DFT results

With r2SCAN with HSE06 band edges, we obtain for Clᵢ in ordered AlSb₀.₁₂₅As₀.₈₇₅ (F4̄3m) (ordered phase of the alloy) (remark: a lower state may be missing) a most positive thermodynamically stable charge state of 1 e and a lowest value of q among the stable charge states of -1 e.

Calculations on I_S in ordered GeSe₀.₇₅S₀.₂₅ (P1̄) (ordered phase of the alloy) with DD-RSH-CAM (remark: a further charge may be stable; this method missed its lab check) yield a most positive thermodynamically stable charge state of 1 e and a lowest value of q among the stable charge states of 0.00 e.